Computed values

Q: What does DFT-r2SCAN give for the (110) surface of MgHfZrZn [P4mm, no. 99] (10.9-Å-thick slab)?
A: The work function is 3.82 eV.

Task: estimate the DFT-PBEsol result for the (110) surface of Au4GeBi2 [P21/m] (9.0 Å film).
Answer: work function 4.20 eV

Task: estimate the MS-PBEl result for the (10-10) surface of MgPtSn [P-62m, no. 189] (4.3-Å-thick slab) (remark: doubtful).
Answer: work function 4.07 eV

Q: What does DFT-r2SCAN give for the (110) surface of Ta$_2$NbRu [Fm-3m, no. 225] (11.3-Å-thick slab)?
A: The work function is 4.49 eV.

Q: What does DFT-PBEsol give for a (010)-cut slab of Ba$_2$Ag$_2$Sn (roughly 13 angstroms thick, using the ordered phase's crystallographic axes, outermost silver atoms replaced by gold)?
A: The work function is 2.83 eV.

Task: estimate the DFT-r2SCAN result for the (010) surface of Y$_6$Rh$_5$Pd [Cmmm, no. 65] (7.2-Å-thick slab).
Answer: work function 3.57 eV

Task: estimate the HISS result for the (110) surface of half-Heusler ZrPdGe (6.5-Å-thick slab) (remark: doubtful).
Answer: work function 4.06 eV

Q: What does BEEF-vdW give for the (001) surface of PdAg$_2$ [Pnma, no. 62] (18.1-Å-thick slab)?
A: The work function is 4.79 eV.

Task: estimate the WC result for the (100) surface of Ca$_2$Cu$_3$O$_5$ [Cmmm, no. 65] (7.7-Å-thick slab) (remark: doubtful).
Answer: work function 4.61 eV

Task: estimate the rev-vdW-DF2 result for a sheet of Hf2Zr2S5Te3 [Pm] (3 layers) (remark: doubtful).
Answer: work function 5.20 eV

Task: estimate the DFT-r2SCAN result for the (100) surface of Co$_4$Ni$_5$ [I4/mmm, no. 139] (14.7-Å-thick slab).
Answer: work function 4.52 eV

Q: What does DFT-HSE06 give for the (11-20) surface of Mn$_2$IrN [P-6m2, no. 187] (4.0-Å-thick slab)?
A: The work function is 3.97 eV.

Task: estimate the r²SCAN+rVV10 result for the (100) surface of ZrNi2Cu [I4/mmm] (5.7 Å film).
Answer: work function 4.04 eV

Q: What does DFT-HSE06 give for the (110) surface of Sc$_2$Ag$_3$ [I4/mmm, no. 139] (9.8-Å-thick slab)?
A: The work function is 3.96 eV.

Task: estimate the DFT-PBEsol result for the (100) surface of Pd5In2Ge [Pbam] (5.6 Å film).
Answer: work function 4.59 eV

Task: estimate the HSE06+D3(BJ) result for a nanosheet of TaNi$_2$Te$_3$ [P2$_1$/m, no. 11] (2 ML).
Answer: work function 4.81 eV

Task: estimate the DFT-HSE06 result for the (100) surface of Hf$_3$Te [I-4, no. 82] (11.1-Å-thick slab).
Answer: work function 3.47 eV

Task: estimate the DFT-PBEsol result for the (100) surface of Ag$_3$Cu [P4/nmm, no. 129] (8.5-Å-thick slab).
Answer: work function 4.43 eV

Q: What does DFT-HSE06 give for the (0001) surface of Ti3Mo2 [R-3m] (13.7 Å film)?
A: The work function is 3.58 eV.

Q: What does DFT-r2SCAN give for the (0001) surface of NiCu$_2$ [P-3m1, no. 164] (12.2-Å-thick slab) (remark: doubtful)?
A: The work function is 4.94 eV.

Task: estimate the r²SCAN+D3(BJ)-ATM result for the (10-10) surface of Sc$_3$IrO [R-3c, no. 167] (3.5-Å-thick slab).
Answer: work function 2.79 eV

Task: estimate the DFT-PBEsol result for the (110) surface of Sc$_4$FeAl$_3$ [P4/mmm, no. 123] (4.5-Å-thick slab).
Answer: work function 3.17 eV

Task: estimate the DFT-PBEsol result for the (110) surface of HfTa$_4$C$_5$ [I4/mmm, no. 139] (8.9-Å-thick slab).
Answer: work function 3.51 eV

Q: What does BEEF-vdW give for the (100) surface of BaIr$_2$Sn$_2$ [I4/mmm, no. 139] (4.4-Å-thick slab)?
A: The work function is 3.90 eV.